Calculations on Pd substituting for Ga in Ga<sub>2</sub>Se<sub>2</sub>Te in No. 109 (1 in 12) with PBEsol (remark: doubtful: the moment doesn't fit the electron count, so bands are partly filled on this k-mesh) yield a net spin moment of the cell of 0.556 μB and a largest spin moment on one atom of 0.185 μB.

With PBEsol, we obtain for As substituting for Si in Sn<sub>3</sub>Ge<sub>8</sub>Si in No. 156 (1 in 4) (remark: doubtful: the moment doesn't fit the electron count, so bands are partly filled on this k-mesh) a net spin moment of the cell of 0.761 μB and a largest spin moment on one atom of 0.059 μB.

Calculations on Al substituting for Mg in BaMgSiS<sub>4</sub> in No. 11 (1 in 4) with TASK yield a net spin moment of the cell of 1 μB and a largest spin moment on one atom of 0.290 μB.

With r2SCAN+D3(BJ), we obtain for a neutral missing Hg atom (site 3 of 4) in CdHg<sub>4</sub>Zn<sub>3</sub>S<sub>8</sub> in No. 156 (48-atom cell) (remark: doubtful: the moment doesn't fit the electron count, so bands are partly filled on this k-mesh) a net spin moment of the cell of 1.249 μB and a largest spin moment on one atom of 0.190 μB.

Calculations on Se substituting for P in wurtzite-derived Zn<sub>2</sub>PN<sub>3</sub> (1 in 6) with optPBE-vdW yield a net spin moment of the cell of 0.999 μB and a largest spin moment on one atom of 0.333 μB.

With r²SCAN, we obtain for a neutral missing H atom in kieserite-type H<sub>2</sub>NiSeO<sub>5</sub> (36-atom cell) a net spin moment of the cell of 7 μB, a largest spin moment on one atom of 1.692 μB and a median energy of the optical transitions of 5.179 eV.

Calculations on a neutral missing Ga atom (site 2 of 7) in Ga<sub>7</sub>P<sub>3</sub>AsSb<sub>3</sub> in No. 1 (42-atom cell) with r²SCAN (remark: doubtful) yield a net spin moment of the cell of 0.375 μB and a largest spin moment on one atom of 0.033 μB.

Calculations on Mg substituting for Si in CuSiO3 in Pmma (1 in 8) with r²SCAN (remark: not the ground state) yield a net spin moment of the cell of 6 μB and a largest spin moment on one atom of 0.702 μB.

With r²SCAN, we obtain for In substituting for Pb in pyrite-type PbO<sub>2</sub> in No. 205 (1 in 8) a net spin moment of the cell of 1.031 μB and a largest spin moment on one atom of 0.107 μB.

With optB88-vdW, we obtain for a neutral missing O atom (site 2 of 3) in KCr<sub>3</sub>O<sub>8</sub> in No. 2 (36-atom cell) a net spin moment of the cell of 11 μB and a largest spin moment on one atom of 2.566 μB.

With AM05, we obtain for W substituting for Ce in ceria (CeO2) in Fm-3m (1 in 16) a net spin moment of the cell of 2 μB and a largest spin moment on one atom of 0.596 μB.

With LAK, we obtain for a neutral missing K atom in RbKNaSb in No. 216 (32-atom cell) (remark: doubtful) a net spin moment of the cell of 1 μB.